{"formula": "AgCuTiTe3", "sg": "C2/m", "xc": "r2SCAN meta-GGA", "theoretical density [g cm⁻³]": 6.61, "formation energy with respect to competing phases [meV/atom]": 36, "E_coh [eV per atom]": 3.48}
{"formula": "Bi3AsTe6", "sg": "R3m", "xc": "r2SCAN meta-GGA", "theoretical density [g cm⁻³]": 7.03, "formation energy with respect to competing phases [meV/atom]": 25, "E_coh [eV per atom]": 2.51}
{"formula": "Ti3Co4Ga", "sg": "R-3m", "xc": "r2SCAN meta-GGA", "theoretical density [g cm⁻³]": 7.29, "formation energy with respect to competing phases [meV/atom]": -4, "E_coh [eV per atom]": 4.92, "DOS at the Fermi level [per eV per atom]": 0.28}
{"formula": "In₂SbTe", "sg": "P4/mmm, #123", "xc": "r2SCAN+rVV10", "theoretical density [g cm⁻³]": 6.98, "formation energy with respect to competing phases [meV/atom]": 67, "E_coh [eV per atom]": 2.90, "DOS at the Fermi level [per eV per atom]": 0.30}
{"formula": "GaZnHf", "sg": "P-6m2, #187", "xc": "r2SCAN meta-GGA", "theoretical density [g cm⁻³]": 10.48, "formation energy with respect to competing phases [meV/atom]": 22, "E_coh [eV per atom]": 3.99, "DOS at the Fermi level [per eV per atom]": 0.33}
{"formula": "MgBe2As2", "sg": "P-3m1", "xc": "r2SCAN meta-GGA", "theoretical density [g cm⁻³]": 4.02, "formation energy with respect to competing phases [meV/atom]": -55, "E_coh [eV per atom]": 3.45}
{"formula": "Ni₃Co₂", "sg": "I4/mmm, #139", "xc": "DFT (PBEsol)", "theoretical density [g cm⁻³]": 9.39, "formation energy with respect to competing phases [meV/atom]": 10, "DOS at the Fermi level [per eV per atom]": 0.96, "experiment": "Co0.4Ni0.6 (alloy, Fm-3m): density 9 g/cm³ (film, electrodeposited)"}
{"formula": "Co₈FeZr₃", "sg": "P-4m2, #115", "xc": "r2SCAN meta-GGA", "theoretical density [g cm⁻³]": 8.28, "formation energy with respect to competing phases [meV/atom]": 52, "E_coh [eV per atom]": 5.14, "DOS at the Fermi level [per eV per atom]": 0.69}
{"formula": "AuCaO₂", "sg": "C2/m, #12", "xc": "r2SCAN meta-GGA", "theoretical density [g cm⁻³]": 7.95, "formation energy with respect to competing phases [meV/atom]": 84, "E_coh [eV per atom]": 4.51}
{"formula": "Pt2PdSi", "sg": "C2/m", "xc": "r2SCAN meta-GGA", "theoretical density [g cm⁻³]": 14.80, "formation energy with respect to competing phases [meV/atom]": 76, "E_coh [eV per atom]": 5.56, "DOS at the Fermi level [per eV per atom]": 0.16}
{"formula": "GaS", "sg": "R-3m", "xc": "r2SCAN+rVV10", "theoretical density [g cm⁻³]": 3.92, "formation energy with respect to competing phases [meV/atom]": 6, "E_coh [eV per atom]": 3.81, "experiment": "GaS (P63/mmc): density 3.86 g/cm³ (298 K)"}
{"formula": "Sr₂CoSe₃O₉", "sg": "P-1, #2", "xc": "r2SCAN+U", "theoretical density [g cm⁻³]": 4.49, "formation energy with respect to competing phases [meV/atom]": -8}
{"formula": "AgErO₂", "sg": "R-3m, #166", "xc": "HSE06 hybrid DFT", "theoretical density [g cm⁻³]": 7.93, "formation energy with respect to competing phases [meV/atom]": -16}
{"formula": "lithium calcium germanate", "sg": "I-42m, #121", "xc": "r2SCAN+rVV10", "theoretical density [g cm⁻³]": 3.71, "formation energy with respect to competing phases [meV/atom]": -23, "E_coh [eV per atom]": 5.11}
{"formula": "In3Se2", "sg": "R-3m", "xc": "rev-vdW-DF2", "theoretical density [g cm⁻³]": 6.13, "formation energy with respect to competing phases [meV/atom]": -3, "DOS at the Fermi level [per eV per atom]": 0.27}
{"formula": "CuNiV4O12", "sg": "C2", "xc": "r2SCAN+U", "theoretical density [g cm⁻³]": 3.67, "formation energy with respect to competing phases [meV/atom]": 10}
{"formula": "In₃Y₇N₂", "sg": "I4/mmm, #139", "xc": "r2SCAN meta-GGA", "theoretical density [g cm⁻³]": 5.69, "formation energy with respect to competing phases [meV/atom]": 35, "E_coh [eV per atom]": 4.85, "DOS at the Fermi level [per eV per atom]": 0.18}
{"formula": "Bi₂OS₂", "sg": "P4/nmm, #129", "xc": "vdW-DF-cx", "theoretical density [g cm⁻³]": 7.67, "formation energy with respect to competing phases [meV/atom]": -1}
{"formula": "InSb4Te7", "sg": "P-3m1", "xc": "r2SCAN meta-GGA", "theoretical density [g cm⁻³]": 6.20, "formation energy with respect to competing phases [meV/atom]": 30, "E_coh [eV per atom]": 2.53, "DOS at the Fermi level [per eV per atom]": 0.26}
{"formula": "trivanadium heptaoxide", "sg": "I4/mmm, #139", "xc": "r2SCAN meta-GGA", "theoretical density [g cm⁻³]": 3.80, "formation energy with respect to competing phases [meV/atom]": 5, "E_coh [eV per atom]": 5.92, "DOS at the Fermi level [per eV per atom]": 0.11, "experiment": "V3O7 (C2/c): density 3.46 g/cm³ (single crystal, macroscopic density)"}
{"formula": "Bi₄Hf₅", "sg": "P6₃/mcm, #193", "xc": "r2SCAN meta-GGA", "theoretical density [g cm⁻³]": 13.64, "formation energy with respect to competing phases [meV/atom]": 137, "E_coh [eV per atom]": 4.65, "DOS at the Fermi level [per eV per atom]": 0.62}
{"formula": "inverse trirutile Cr2WO6", "sg": "P42/mnm", "xc": "r2SCAN meta-GGA", "theoretical density [g cm⁻³]": 6.85, "formation energy with respect to competing phases [meV/atom]": -14, "E_coh [eV per atom]": 5.95, "experiment": "density 6680 kg/m³"}
{"formula": "W₂RbO₆", "sg": "Fd-3m, #227", "xc": "DFT (PBEsol)", "theoretical density [g cm⁻³]": 6.67, "formation energy with respect to competing phases [meV/atom]": 44, "DOS at the Fermi level [per eV per atom]": 0.69}
{"formula": "Rh₆LaSi₄", "sg": "P-6m2, #187", "xc": "r2SCAN meta-GGA", "theoretical density [g cm⁻³]": 8.89, "formation energy with respect to competing phases [meV/atom]": -25, "E_coh [eV per atom]": 6.05, "DOS at the Fermi level [per eV per atom]": 0.31}